Simulation summary

SrCo2As2 (space group I4/mmm) by r2SCAN -> volume 18 Å³ per atom